Calculated properties

[DFT-PBEsol] ScCoNiGe2 [I-4m2]: E_f = -0.6 eV per atom
[DFT-r2SCAN] α-cristobalite GeO2: E_f = -1.8 eV per atom; vs measured: GeO2 (hexagonal, P3121): formation enthalpy -132.2 kcal/mol, or -1.911 eV/atom (298 K)